formula	space group	method	result
Al8Ge	I4/mmm	GGA-PBEsol	atomic volume 16.4 Å^3/atom
tetragonal CoMoRu3Ti3	P4mm, #99	GGA-PBEsol	elastic stiffness coefficient c13 197.4 GPa; elastic stiffness coefficient c33 332.0 GPa; elastic stiffness coefficient c44 97.28 GPa; largest atomic spin magnetic moment 1.272 μB; isotropic Poisson ratio (VRH) 0.325; longitudinal wave velocity of the polycrystalline aggregate 6.269 km s⁻¹